First-principles data

According to HSE06-D3(BJ)//r2SCAN+rVV10, a neutral B atom on In's site in clean InP(001) with the (2×4) mixed-dimer reconstruction (2.77 nm² cell) (remark: r2SCAN+rVV10 missed its lab check; includes a rearrangement of the surface) has a segregation energy from the sixth atomic layer to the second atomic layer (a fourfold site next to one cation) (negative if favourable) of -0.29 eV.